First-principles data

Calculations on the (100) surface of Cs2AgAuCl6 [I4/mmm] (7.2 Å film) with HISS+SOC yield a calculated band gap of 3.0 eV.

With hybrid DFT (HSE06), we obtain for Ag3CuSb4 [Cm, no. 8] a calculated band gap of 0.0 eV.